DFT results

compound  case  functional  remark  Hf 4f7/2 binding energy (referenced to the vacuum level of the adsorbate-free surface, calibrated to one measured line) [eV]
hydroxylated m-HfO$_{2}$(-111) with terminal and bridging OH coverages of 2.3 and 2.3 nm⁻²  surface Hf atom (bonded to 6 O, and to N of the adsorbate; 1.8 Å below the adsorbate-free surface's top heavy atom) beside intact adsorbed NMe3, surface coverage 0.76 nm⁻²  r²SCAN ΔSCF on r²SCAN+rVV10 geometries  its lab check passed, but had no case like this; its calibration, in a metal, may not carry over; less sure for a transition metal in a compound  21.19
α-cristobalite SiO$_{2}$(101) surface with 4.9 single silanol groups per nm²  Hf atom (in C12H15HfO; bonded to O and 10 C, and to O of the surface) of the adsorbed product of the step O-Hf(MeCp)2(OMe)* + H2O → O-Hf(MeCp)2(OH)* + MeOH (earlier: Hf(MeCp)2Me(OMe) binds at O-H and loses Me as CH4), surface coverage 0.61 nm⁻²  r²SCAN ΔSCF on r²SCAN+rVV10 geometries  its lab check passed, but had no case like this; its calibration, in a metal, may not carry over; the product may have lower forms; less sure for a transition metal in a compound  21.95